crystal, space group, case, functional, result
LaPt3Zn2, Cmmm, -, SevenNet-l3i5 (machine-learned potential), modulus of rigidity (Hill average) 36.92 GPa; E_Hill 101.8 GPa; maximum zone-centre vibrational frequency of the computational cell 233.6 cm^-1; formation energy referenced to the P6/mmm phases of LaZn5 and LaPt5 -220.9 meV atom⁻¹; Poisson's ratio (Hill) 0.379; polycrystalline P-wave velocity 3.863 km s⁻¹
WSiC2, P3m1, -, r2SCAN meta-GGA, theoretical energy band gap 0.00 eV
O2SrZr, R3m, "(11-20) surface plane, 3.6 Å film", DFT-LDA, work function φ 1.49 eV
thortveitite (scandium pyrosilicate), -, "neutral O-site vacancy (site 3 of 3), 33-atom cell", DFT (PBEsol), maximum host-atom displacement 0.215 Å
InGaAlAs3, Imm2, "(010) surface, 8.3 Å film", DFT (PBE), mean distance to the closest neighbouring atom 2.503 Å; film thickness (nucleus to nucleus) 6.861 Å; minimum nearest-neighbour distance 2.443 Å
Nb2CSn MAX phase, P63/mmc, "neutral Sn vacancy, 32-atom cell", DFT (PBEsol), average nearest-neighbor outward relaxation at the defect site -0.009 Å; maximum host-atom displacement 0.075 Å
Ru2Y5, C2/c, -, DFT (PBEsol), theoretical energy band gap 0.00 eV
monoclinic cobalt monogermanide, -, "(110) surface plane, 7.1 Å film", r2SCAN meta-GGA, work function φ 4.80 eV
AlCuTi2, Pmmm, "neutral Cu on the Al site, 32-atom cell, from the pure elements", MACE-MPA-0 (machine-learned potential), E_f 0.69 eV
Sr4Ti2TaNbO12, I4/mmm, -, DFT (PBEsol), volumetric mass density 6.075 g/cc; mean distance to the closest neighbouring atom 2.123 Å; length of lattice vector a 5.609 Å; c 15.85 Å; average distance from Nb to its 6 nearest neighbors 1.988 Å; average distance from Ta to its 6 nearest neighbors 1.981 Å
HfZr3C4, Pm-3m, -, DFT (PBE), N(E) within ~0.4 eV of EF 0.153 states/eV per atom
CuAu-ordered AISe, -, -, DFT (PBEsol), length of lattice vector a 4.211 Å; c 6.147 Å